Calculated properties

| compound | space group | theory | solar energy absorption of an opaque layer [%] | daylight transmittance of a 10 nm film [%] | hyperbolic window width [eV] | mean imaginary dielectric constant ε₂ due to interband transitions at wavelengths of 800 to 2500 nm |
|---|---|---|---|---|---|---|
| Sn4Ga2Ba3 | C2/m | r2SCAN meta-GGA | 49 | 20 | 0.00 | 20 |
| InMn4C2As | P-6m2 | r2SCAN meta-GGA | 45 | 18 | 0.00 | 35 |
| HfTe | I41md | r2SCAN meta-GGA | 51 | 29 | 0.00 | 25 |
| Al9Ir3Zr2 | Cmcm | r2SCAN meta-GGA | 48 | 19 | 0.00 | 20 |
| NiSrBN | P4/nmm | r2SCAN meta-GGA | 59 | 39 | 0.00 | 11 |
| HfTe5 | Cmcm | r²SCAN+rVV10 | 53 | 47 | 0.00 | 32 |
| La2GeS | I4_1/amd | r²SCAN+rVV10 | 61 | 48 | 0.00 | 17 |
| Bi3Te2S | P-3m1 | r²SCAN+rVV10 | 47 | 11 | 0.00 | 12 |
| InMgYGe2 | P3m1 | r2SCAN meta-GGA | 49 | 22 | 0.00 | 14 |
| Al3Ir | P4_2/mnm | r2SCAN meta-GGA | 48 | 19 | 0.00 | 15 |
| HgTl8S4 | R-3m | r²SCAN+rVV10 | 62 | 36 | 0.00 | 4.0 |
| BiCa2Sb | R3m | r²SCAN+rVV10 | 64 | 31 | 0.00 | 3.2 |
| In2Eu3P4 | Pnnm | r²SCAN+rVV10 | 67 | 54 | 0.00 | 9.0 |
| lanthanum monotelluride (LaTe) | P6_3/mmc | r²SCAN+rVV10 | 62 | 68 | 0.00 | 21 |
| SnHgCu2Te2S2 | C2 | r²SCAN+rVV10 | 66 | 48 | 0.00 | 6.3 |
| Ga3CoSc8 | P6_3mc | r2SCAN meta-GGA | 45 | 23 | 0.00 | 35 |
| RuScSb | Pnma | r2SCAN meta-GGA | 50 | 25 | 0.00 | 26 |
| Cu2Tl2GeTe4 | Fmm2 | r²SCAN+rVV10 | 58 | 33 | 0.00 | 8.6 |
| RhAsO4 | Cmmm | r2SCAN meta-GGA | 79 | 70 | 0.08 | 0.19 |
| PtEuH6 | R-3m | r2SCAN meta-GGA | 83 | 88 | 0.00 | 3.2 |
| MnCuSr2O3S | P4/nmm | r2SCAN meta-GGA | 83 | 84 | 0.00 | 2.5 |
| TaHfBa2S6 | R-3m | r2SCAN meta-GGA | 71 | 53 | 0.00 | 6.8 |
| TiRu2Ge | P4/mmm | r2SCAN meta-GGA | 46 | 15 | 0.00 | 19 |
| PtBaTe | P-6m2 | r²SCAN+rVV10 | 63 | 30 | 0.00 | 6.6 |
| SrAsP2 | C2/m | r2SCAN meta-GGA | 65 | 41 | 0.00 | 2.8 |
| cobalt monosilicide (CoSi) | P2_1/c | r2SCAN meta-GGA | 50 | 24 | 0.00 | 24 |
| SbS | P-3m1 | r²SCAN+rVV10 | 53 | 18 | 0.00 | 7.8 |
| NiTiSrP2 | I-4m2 | r2SCAN meta-GGA | 60 | 31 | 0.00 | 14 |
| Ta2S8At | I422 | r²SCAN+rVV10 | 66 | 40 | 0.96 | 2.7 |
| BiZnFr | P-6m2 | r²SCAN+rVV10 | 65 | 35 | 0.00 | 5.4 |
| Ag2BaTeSe4 | I222 | r²SCAN+rVV10 | 62 | 46 | 0.00 | 6.9 |
| ordered Sr0.75Ca0.25Si2 | R32 | r2SCAN meta-GGA | 52 | 18 | 0.00 | 5.3 |